Calculated properties

Q: What does r²SCAN+rVV10 give for NiHfSe4 (P-3m1) (remark: the magnetic order is undecided)?
A: The net spin moment is 0.01 μB per atom.

Q: What does r²SCAN+U give for AlCu2FeO5 (#33)?
A: The net spin moment is 0.33 μB per atom.

Q: What does r²SCAN+rVV10 give for Mn3P4RuTi (#11) (remark: the magnetic order is undecided)?
A: The net spin moment is 0.00 μB per atom.

Q: What does r²SCAN+rVV10 give for HfInTe5Y (#147)?
A: The net spin moment is 0.00 μB per atom.

Task: estimate the r²SCAN result for Au3F4IrO (#1) (remark: the magnetic order is undecided).
Answer: net spin moment 0.06 μB per atom

Q: What does r²SCAN give for GeS6Ti2Zn (#141)?
A: The net spin moment is 0.00 μB per atom.

Task: estimate the r²SCAN result for Ag10O14W3 (#3).
Answer: net spin moment 0.00 μB per atom

Task: estimate the r²SCAN+rVV10 result for zinc telluride (#204).
Answer: net spin moment 0.00 μB per atom

Task: estimate the r²SCAN+rVV10 result for La3NbS5 (#12) (remark: the magnetic order is undecided).
Answer: net spin moment 0.03 μB per atom

Task: estimate the r²SCAN result for N3Nb2 (#71).
Answer: net spin moment 0.00 μB per atom

Task: estimate the r²SCAN result for C2MgN2Ti3 (#166).
Answer: net spin moment 0.00 μB per atom

Task: estimate the r²SCAN result for GaHf2O4 (#8).
Answer: net spin moment 0.00 μB per atom

Q: What does r²SCANh give for CsGaTe2 (#186)?
A: The net spin moment is 0.00 μB per atom.

Task: estimate the r²SCAN+U result for CrGd2MnO6 (#14).
Answer: net spin moment 0.70 μB per atom

Task: estimate the r²SCAN+rVV10 result for Bi3NbO5 (#29).
Answer: net spin moment 0.00 μB per atom

Task: estimate the r²SCAN result for LuNi2O4 (Fd-3m).
Answer: net spin moment 0.43 μB per atom